Computed values

formula & system & method & remark & q (E$_{VBM}$ ≤ E$_F$ ≤ E$_{CBM}$, Si$_{0.5}$Ge$_{0.5}$) [e] \\
\hline
interstitial O near the interface of SiO2 on Si0.5Ge0.5(001) strained to Si & 0.9 Å into the Si0.5Ge0.5 from interface 2, bonded to 1 Ge + 1 Si at charge 0, bonded to 2 Si at charge -2 & TASK & one site in one model; shallow levels aren't counted & 0.00 \\